Calculated properties

Formula & Space group & Case & Method & Remark & Result \\
\hline
Si (silicon) & - & B-Si pair (B_Si–Si_i), charge 0, spin 1/2, about Cs symmetry, nucleus: B with 4 Si at 1.98 to 2.14 Å, part of the defect and with the most spin & PBEsol on HSE06 geometries & this charge is never the stable one & isotropic ¹¹B hyperfine coupling a 24.5 MHz; axial ¹¹B hyperfine coupling b (A∥ = a + 2b) 15.2 MHz; quadrupole coupling eQVzz/h of ¹¹B -1.23 MHz; net spin on the atom (in its Voronoi cell) 0.262 electrons \\
4H-silicon carbide & P63mc, no. 186 & B-F pair (B_C–F_i), 4H polytype, charge +1, spin 1/2, on the quasi-cubic site of C, about Cs symmetry, nucleus: B with 1 F at 1.43 Å and 3 Si at 1.92 to 2.08 Å, part of the defect and with the most spin & DD-PBE0 on HSE06 geometries & - & isotropic ¹¹B hyperfine coupling a 13.9 MHz; axial ¹¹B hyperfine coupling b (A∥ = a + 2b) 28.2 MHz; quadrupole coupling eQVzz/h of ¹¹B -3.51 MHz; net spin on the atom (in its Voronoi cell) 0.358 electrons \\
BN (boron nitride) & F-43m, no. 216 & missing N atom (VN), charge +2, spin 1/2, about Td symmetry, nucleus: B with 4 N at 1.54 to 1.61 Å, 2.39 Å from the atom with the most spin, mean of 12 alike & r2SCAN on HSE06 geometries & in a test radical the isotropic part was over 25% off the all-electron value & isotropic ¹¹B hyperfine coupling a 4.21 MHz; axial ¹¹B hyperfine coupling b (A∥ = a + 2b) 0.76 MHz \\
Si2N2O (disilicon dinitride oxide) & Cmc21, no. 36 & B on the Si site (BSi), charge +1, spin 1, about C1 symmetry, nucleus: B with 1 O at 1.42 Å and 3 N at 1.53 to 1.65 Å, part of the defect, 1.63 Å from the atom with the most spin & r2SCAN on HSE06 geometries & in a test radical the isotropic part was over 25% off the all-electron value & isotropic ¹¹B hyperfine coupling a -16.8 MHz; axial ¹¹B hyperfine coupling b (A∥ = a + 2b) 0.68 MHz \\
monoclinic hafnium oxide & - & B on the Hf site (BHf), charge 0, spin 1/2, about C1 symmetry, nucleus: B with 3 O at 1.37 to 1.40 Å and 1 Hf at 2.54 Å, part of the defect, 3.39 Å from the atom with the most spin & PBEsol on HSE06 geometries & - & isotropic ¹¹B hyperfine coupling a 0.02 MHz; axial ¹¹B hyperfine coupling b (A∥ = a + 2b) 0.44 MHz; quadrupole coupling eQVzz/h of ¹¹B 3.14 MHz; net spin on the atom (in its Voronoi cell) 0.000 electrons \\
α-quartz silica & - & Al-B pair (AlSi–BSi), charge -1, spin 1/2, about C1 symmetry, nucleus: B with 4 O at 1.43 to 1.53 Å, part of the defect, 1.53 Å from the atom with the most spin & PBEsol on HSE06 geometries & HSE06, which gave the structure, may spread the hole too far & isotropic ¹¹B hyperfine coupling a -14.5 MHz; axial ¹¹B hyperfine coupling b (A∥ = a + 2b) 2.22 MHz; quadrupole coupling eQVzz/h of ¹¹B 0.62 MHz; net spin on the atom (in its Voronoi cell) -0.012 electrons \\
GaN (gallium nitride) & - & B-B pair (BGa–BGa), charge +1, spin 1/2, about C1 symmetry, nucleus: B with 4 N at 1.60 to 1.66 Å, part of the defect, 1.6 Å from the atom with the most spin & PBEsol on HSE06 geometries & - & isotropic ¹¹B hyperfine coupling a -16.9 MHz; axial ¹¹B hyperfine coupling b (A∥ = a + 2b) 2.17 MHz; quadrupole coupling eQVzz/h of ¹¹B -0.28 MHz; net spin on the atom (in its Voronoi cell) -0.006 electrons \\
β-silicon nitride & - & B-C pair (BSi–CSi), charge 0, spin 1/2, about C1 symmetry, nucleus: B with 4 N at 1.56 to 1.80 Å, part of the defect, 4.08 Å from the atom with the most spin & DD-PBE0 on HSE06 geometries & - & isotropic ¹¹B hyperfine coupling a -0.03 MHz; axial ¹¹B hyperfine coupling b (A∥ = a + 2b) 0.30 MHz; quadrupole coupling eQVzz/h of ¹¹B 1.61 MHz; net spin on the atom (in its Voronoi cell) 0.000 electrons \\